Calculated properties

- Co replacing Si at the (011) twin boundary of C54-type TiSi2, areal solute density 3.53 atoms/nm², lattice parameters ordered a < b < c: LDA + Landauer transport (remark: the same calculation in r2SCAN missed its lab check on pure metals' clean boundaries; what a magnetic solute adds depends strongly on the functional; the functionals differ on the solute's moment; may not be converged; its magnetic state is unsure) spin-resolved specific resistance (spin up) 3.88 fΩ m², spin-down areal resistance 3.88 fΩ m²
- Σ5 (310)[001] symmetric tilt GB in CsCl-type NiAl with Co on Ni sites, with 3.86 solute atoms per square nanometre: r2SCAN + Landauer transport (remark: this method missed its lab check on pure metals' clean boundaries; the solute hardly binds there; the solute's site lies off the boundary plane; what a magnetic solute adds depends strongly on the functional; the functionals differ on the solute's moment; may not be converged) spin-resolved specific resistance (spin up) 1.16 fΩ m², spin-down areal resistance 2.21 fΩ m²
- Mo at the Σ5 [001] symmetric tilt grain boundary with (310) boundary plane in fcc Cu, replacing Cu, 4.95 solute atoms per nm²: r2SCAN + Landauer transport (remark: this method missed its lab check on pure metals' clean boundaries; what a magnetic solute adds depends strongly on the functional; the functionals differ on the solute's moment; may not be converged) spin-resolved specific resistance (spin up) 1.55 fΩ m², spin-down areal resistance 1.36 fΩ m²
- Mn substituting for Si at the Σ11 (113)[1-10] symmetric tilt grain boundary in fluorite CoSi2, with 1.07 solute atoms per square nanometre: LDA + Landauer transport (remark: the same calculation in r2SCAN missed its lab check on pure metals' clean boundaries; what a magnetic solute adds depends strongly on the functional; may not be converged) spin-resolved specific resistance (spin up) 2.79 fΩ m², spin-down areal resistance 3.52 fΩ m²
- L12 Al3Sc(111) / about 10 Å of melt-quenched TiN / L12 Al3Sc(111) junction, lowest-energy of 3 small cells, bottom to top, close-packed rows parallel, twin-related leads: LDA + Landauer transport (remark: the same calculation in r2SCAN missed its lab check on sharp joins of pure metals; a learned potential made the glass; the film has reacted with the leads; its magnetic state is unsure) spin-resolved specific resistance (spin up) 10.3 fΩ m², spin-down areal resistance 10.3 fΩ m²
- the fcc Rh(111) / B20 CoSi(001) junction, listed from the bottom up, matched at 15:5 surface cells, strained by up to 1.6%, each crystal's close-packed rows turned from the last one's by 3°: LDA + Landauer transport (remark: the same calculation in r2SCAN missed its lab check on sharp joins of pure metals; an idealized interface; sensitive to the cell, as the crystal has few channels; its magnetic state is unsure) spin-resolved specific resistance (spin up) 33.0 fΩ m², spin-down areal resistance 33.0 fΩ m²
- fcc Cu(111) / D022 Al3V(112) junction, stacking from bottom to top, 19:4 coincidence cell, strain ≤ 2%, close-packed rows rotated by 23° from one crystal to the next: PBEsol + Landauer transport (remark: the same calculation in r2SCAN missed its lab check on sharp joins of pure metals; an idealized interface; sensitive to the cell, as the crystal has few channels; its magnetic state is unsure) spin-resolved specific resistance (spin up) 18.6 fΩ m², spin-down areal resistance 18.6 fΩ m²
- Mn-decorated Σ5 (210)[001] symmetric tilt grain boundary in bcc Mo, replacing Mo, 1.13 solute atoms per nm²: PBEsol + Landauer transport (remark: the same calculation in r2SCAN missed its lab check on pure metals' clean boundaries; what a magnetic solute adds depends strongly on the functional; the functionals differ on the solute's moment; may not be converged) spin-resolved specific resistance (spin up) 1.77 fΩ m², spin-down areal resistance 1.75 fΩ m²
- Σ59 (7-13)[11-2] symmetric tilt grain boundary in CsCl-type RuAl: r2SCAN + Landauer transport (remark: this method missed its lab check on pure metals' clean boundaries) spin-resolved specific resistance (spin up) 2.15 fΩ m², spin-down areal resistance 2.37 fΩ m²
- V(110)/Rh(111) bcc/fcc interface, from bottom to top, strain no more than 2.5%, close-packed rows aligned: r2SCAN + Landauer transport (remark: this method missed its lab check; an idealized interface; may not be converged; its magnetic state is unsure) spin-resolved specific resistance (spin up) 2.70 fΩ m², spin-down areal resistance 2.78 fΩ m²
- Mn-doped Σ3 (111)[1-10] coherent twin grain boundary of fcc Rh, replacing Rh, 3.2 solute atoms per nm²: r2SCAN + Landauer transport (remark: this method missed its lab check on pure metals' clean boundaries; what a magnetic solute adds depends strongly on the functional; may not be converged) spin-resolved specific resistance (spin up) 0.378 fΩ m², spin-down areal resistance 0.552 fΩ m²
- Co solute at the bcc W Σ7 (321)[-111] STGB, replacing W, 5.32 solute atoms per nm²: LDA + Landauer transport (remark: the same calculation in r2SCAN missed its lab check on pure metals' clean boundaries; the solute changed the boundary's structure; what a magnetic solute adds depends strongly on the functional; the functionals differ on the solute's moment; may not be converged; its magnetic state is unsure) spin-resolved specific resistance (spin up) 2.83 fΩ m², spin-down areal resistance 2.83 fΩ m²
- bcc Mo(110) / 9 atomic planes of O-terminated monoclinic MoO2(010) / bcc W(110) junction, stack listed bottom to top, 12:3:12 surface unit cells, maximum strain 3.8%, twist between close-packed rows of successive crystals 12° then 12°: PBEsol + Landauer transport (remark: the same calculation in r2SCAN missed its lab check on sharp joins of pure metals; an idealized interface; a layer is distorted or partly rebuilt; its magnetic state is unsure; a lower structure may exist) spin-resolved specific resistance (spin up) 7.69 fΩ m², spin-down areal resistance 7.69 fΩ m²
- (110)-twinned MnP-type NiSi with Si replaced by Mn at the twin boundary, with 2.94 solute atoms per square nanometre: PBEsol + Landauer transport (remark: the same calculation in r2SCAN missed its lab check on pure metals' clean boundaries; what a magnetic solute adds depends strongly on the functional; may not be converged) spin-resolved specific resistance (spin up) 3.22 fΩ m², spin-down areal resistance 3.27 fΩ m²
- fcc Cu(111)/CsCl-type RuAl(110) interface, stacking from bottom to top, 12:5 coincidence cell, strain ≤ 1.9%, close-packed rows rotated by 5° from one crystal to the next: r2SCAN + Landauer transport (remark: this method missed its lab check on sharp joins of pure metals; an idealized interface; it has moments that may be an artifact) spin-resolved specific resistance (spin up) 2.12 fΩ m², spin-down areal resistance 2.02 fΩ m²
- Mn on the Al site at the (112)[1-10] symmetric tilt grain boundary of θ-CuAl2, with 1.21 solute atoms per square nanometre: PBEsol + Landauer transport (remark: the same calculation in r2SCAN missed its lab check on pure metals' clean boundaries; may include another fault beside the boundary; a lower structure may exist; what a magnetic solute adds depends strongly on the functional; may not be converged) spin-resolved specific resistance (spin up) 1.10 fΩ m², spin-down areal resistance 1.40 fΩ m²